O₈Pb₆Si (space group F4̄3m), using the Sn₆SiO₈ cell parameters; LAK; median energy of optical transitions: 5.822 eV